Q: What does MACE-MPA-0 (machine-learned potential) give for the neutral N_Cr defect in NbCrN (niobium chromium nitride) (P4/nmm) (24-atom cell, chemical potentials of the pure elements)?
A: The E_f is 1.47 eV.

Task: estimate the r2SCAN result for the (1 1 0) surface plane of Ca₃Pd₂As₄ (calcium palladium arsenide) (C2/m) (thickness t = 8.1 Å).
Answer: mean NN distance 2.568 Å, extent of the slab's atomic coordinates along the surface normal 6.266 Å and minimum distance between any two atoms 2.361 Å

Task: estimate the HSE06 result for ZrZn₂Al₅ intermetallic (P1̄).
Answer: density of states within about 0.4 eV of the Fermi energy 0.242 states/eV per atom

Q: What does r2SCAN give for the neutral V_Sc defect in Y₃ScO₆ (yttrium scandium oxide) (Cmc2₁) (40-atom cell, chemical potentials of the pure elements)?
A: The E_f is 12.62 eV.

Q: What does HSE06 give for the neutral V_Ni defect in NbNiCuAl intermetallic (F4̄3m) (32-atom cell, chemical potentials of the pure elements) (remark: doubtful: it includes the strain energy of another functional's geometry)?
A: The E_f is 1.78 eV.

Q: What does HSE06 give for the (001) surface of Ag8Al (I4/mmm) (8.1 Å film) (remark: doubtful: the k-mesh, or the interpolation on it, may be too coarse)?
A: The density of states within about 0.2 eV of the Fermi energy is 0.285 states/eV per atom.

Q: What does r2SCAN give for Pd₇Al₃ intermetallic (C2/m)?
A: The formation energy from the elements is -0.77 eV per atom.

Task: estimate the r2SCAN result for the (11-20) surface of K4HgP2 (R-3m) (11.2 Å film).
Answer: specific surface energy 0.32 J m⁻²